- CaSbSe<sub>3</sub> (space group R-3): N12 hole effective mass m<sub>h</sub>* harmonically averaged over directions 1.342 m_0
- Sr<sub>2</sub>MgSe<sub>3</sub> (space group P-3m1): MS2 hole effective mass m<sub>h</sub>* harmonically averaged over directions 0.458 m_0
- CaZnO<sub>2</sub> (space group Pmmn), +2.4% biaxial strain parallel to (001), zero out-of-plane strain: vdW-DF2 (remark: doubtful) hole effective mass m<sub>h</sub>* harmonically averaged over directions 0.896 m_0
- β-Lu<sub>2</sub>Si<sub>2</sub>O<sub>7</sub>, shear strain of +2.25% between the [001] and [010] directions: HSE06 (remark: doubtful) hole effective mass m<sub>h</sub>* harmonically averaged over directions 2.518 m_0
- C<sub>14</sub>H<sub>22</sub>CuN<sub>4</sub> (space group P-1): M06-SX (remark: doubtful) hole effective mass m<sub>h</sub>* harmonically averaged over directions 7.585 m_0
- InAl<sub>5</sub>P<sub>2</sub>As<sub>4</sub> (space group P3m1), under 1.5 GPa pressure: LDA hole effective mass m<sub>h</sub>* harmonically averaged over directions 0.272 m_0
- tetragonal SrSnO<sub>3</sub>, (001) plane strained biaxially by +3%: r2SCAN+D3(BJ) (remark: doubtful) hole effective mass m<sub>h</sub>* harmonically averaged over directions 1.647 m_0
- Pb<sub>3</sub>Sb<sub>2</sub>O<sub>8</sub> (space group C2/m): GLLB-SC hole effective mass m<sub>h</sub>* harmonically averaged over directions 1.645 m_0
- Ga5Al3TeSe7 (space group P3m1), at 3 GPa: r2SCAN+D3(BJ) hole effective mass m<sub>h</sub>* harmonically averaged over directions 0.279 m_0
- C6N4 (space group P21/c), -0.8% biaxial strain in the (010) plane: r2SCAN+D3(BJ) (remark: doubtful) hole effective mass m<sub>h</sub>* harmonically averaged over directions 1.964 m_0
- K<sub>4</sub>Na<sub>2</sub>AsBi (space group P-6m2): r2SCAN hole effective mass m<sub>h</sub>* harmonically averaged over directions 0.438 m_0, Voigt–Reuss–Hill shear modulus 10.27 GPa, aggregate Young's modulus Y (VRH) 25.37 GPa, c<sub>11</sub> 32.95 GPa, c<sub>12</sub> 10.49 GPa
- kiddcreekite (Cu<sub>6</sub>SnWS<sub>8</sub>): PBEsol hole effective mass m<sub>h</sub>* harmonically averaged over directions 0.352 m_0
- BaPbZr<sub>2</sub>O<sub>6</sub> (space group Amm2): WC hole effective mass m<sub>h</sub>* harmonically averaged over directions 1.566 m_0
- Sr<sub>2</sub>BiSbO<sub>2</sub>Te<sub>3</sub> (space group Cm): r2SCAN+rVV10 (remark: doubtful) hole effective mass m<sub>h</sub>* harmonically averaged over directions 0.374 m_0
- Al<sub>5</sub>Sb<sub>3</sub>Se<sub>3</sub> (space group Pmm2), uniaxially strained by +2.4% along [010], zero transverse strain: HLE17 hole effective mass m<sub>h</sub>* harmonically averaged over directions 0.323 m_0
- CH<sub>4</sub>N<sub>2</sub>Se (space group P-42<sub>1</sub>m), (001) plane strained biaxially by +2%: rVV10 (remark: doubtful) hole effective mass m<sub>h</sub>* harmonically averaged over directions 2.187 m_0